Calculated properties

Compound, Case, Functional, Remark, Initial-state O 1s binding-energy shift (relative to its element's mean in the defect-free film) [eV]
InGaZnO4 quenched into the amorphous state at 3 K ps⁻¹, "O atom (neighbours Ga at 1.83 Å (which has 4 O), Zn at 2.01 Å (4 O), Zn at 2.05 Å (5 O), Zn at 2.30 Å (5 O)), defect-free, quenched sample 8", r²SCAN, not checked against measurements; a learned potential made the glass, -0.27